First-principles data

Within r2SCAN+rVV10, InAgS2 [Pmn2_1, #31] is found to have an electron occupation of the 4d subshell per silver atom of 9.8, a barycentre of the filled part of the Ag 4d band referenced to the Fermi energy of -3.62 eV, an electron occupation of the 5s subshell per indium atom of 1.0, a barycentre of the filled part of the In 5s band referenced to the Fermi energy of -7.63 eV, an electron occupation of the 5p subshell per indium atom of 1.5 and an electron occupation of the 3p subshell per sulfur atom of 4.7.